First-principles data

MFM capacitor at 0 V (ferroelectric: tetragonal P4mm PbTiO3 (001), both electrodes: Cu (001)), 17 cation planes thick, ending in TiO2, fcc Cu strained to fit the film, abrupt single-domain model
functional: PBEsol on r2SCAN+rVV10 geometries
remark: the same calculation in r2SCAN+rVV10 missed its lab check; the electrode is strained by up to 8.7%; carriers spilled into the film in r2SCAN+rVV10, so barriers and fields reflect a pinned band edge, not the interface; includes any change in the interface's bonding
change in the electron barrier on polarization switching (pointing away from the electrode minus toward it): 0.91 eV

a shorted capacitor of polar (Pca21) Hf0.5Zr0.5O2 (001) between Ti-ended TiN(111) electrodes, 8 cation planes thick, ordered alloy, rock-salt TiN strained to fit the film, abrupt single-domain model, polarization counted from cubic fluorite, with 1/2 O added and 1/2 H added for each outermost cation at its top interface, at the top electrode
functional: spin-polarized r2SCAN+rVV10 on geometries relaxed without spin
remark: the same calculation in r2SCAN+rVV10 missed its lab check; includes any change in the interface's bonding
change in the electron barrier on polarization switching (pointing away from the electrode minus toward it): -0.26 eV

a shorted capacitor of polar (Pca21) Hf0.5Zr0.5O2 (111) between Rh(111) electrodes, 6 cation planes thick, ordered alloy, fcc Rh strained to fit the film, abrupt single-domain model, polarization counted from cubic fluorite, with 1 O added for each outermost cation at its top interface, at the top electrode
functional: PBEsol with a finer k-mesh on r2SCAN+rVV10 geometries
remark: the same calculation in r2SCAN+rVV10 missed its lab check; includes any change in the interface's bonding
change in the electron barrier on polarization switching (pointing away from the electrode minus toward it): -0.17 eV

wurtzite Al0.67Sc0.33N(0001) grown on Pt(111) and capped with Pd(111), under short-circuit conditions, 8 cation planes thick, ordered alloy with zigzag chains of the rarer cation, fcc Pt and fcc Pd strained to fit the film, abrupt single-domain model, at the top electrode
functional: PBEsol with a finer k-mesh on r2SCAN+rVV10 geometries
remark: the same calculation in r2SCAN+rVV10 missed its lab check; includes any change in the interface's bonding
change in the electron barrier on polarization switching (pointing away from the electrode minus toward it): 0.23 eV

shorted metal-ferroelectric-metal structure of Pca2_1 Hf0.5Zr0.5O2(111) with Ru(0001) as top and bottom electrodes, 6 cation planes thick, ordered alloy, hcp Ru strained to fit the film, single domain, polarization counted from cubic fluorite, with Ga in place of all the outermost cations and 1/2 O removed for each outermost cation at its top interface, at the top electrode
functional: PBEsol on r2SCAN+rVV10 geometries
remark: the same calculation in r2SCAN+rVV10 missed its lab check; an interface reacted; includes any change in the interface's bonding
change in the electron barrier on polarization switching (pointing away from the electrode minus toward it): -0.46 eV

short-circuited TaN(111)/Hf0.5Zr0.5O2(001)/TaN(111) capacitor with a polar Pca2_1 film and Ta-terminated electrodes, 8 cation planes thick, ordered alloy, rock-salt TaN strained to fit the film, abrupt single-domain model, polarization counted from cubic fluorite, with 1/2 F added for each outermost cation at its top interface, at the top electrode
functional: PBEsol on r2SCAN+rVV10 geometries
remark: the same calculation in r2SCAN+rVV10 missed its lab check; an electrode reconstructed; includes any change in the interface's bonding
change in the electron barrier on polarization switching (pointing away from the electrode minus toward it): 0.41 eV

shorted metal-ferroelectric-metal structure of Pca2_1 Hf0.5Zr0.5O2(001) with Mo(110) as top and bottom electrodes, 8 cation planes thick, ordered alloy, bcc Mo strained to fit the film, abrupt single-domain model, polarization counted from cubic fluorite, with 1/2 O added for each outermost cation at its top interface, at the bottom electrode
functional: LDA on r2SCAN+rVV10 geometries
remark: the same calculation in r2SCAN+rVV10 missed its lab check; includes any change in the interface's bonding
change in the electron barrier on polarization switching (pointing away from the electrode minus toward it): 0.06 eV

short-circuited metal/ferroelectric/metal stack of wurtzite Al0.67Sc0.33N (0001) on Pt(111), topped by W(110), 8 cation planes thick, ordered alloy with zigzag chains of the rarer cation, fcc Pt and bcc W strained to fit the film, abrupt single-domain model, at the top electrode
functional: PBEsol with a finer k-mesh on r2SCAN+rVV10 geometries
remark: the same calculation in r2SCAN+rVV10 missed its lab check; an electrode reconstructed; includes any change in the interface's bonding
change in the electron barrier on polarization switching (pointing away from the electrode minus toward it): -0.36 eV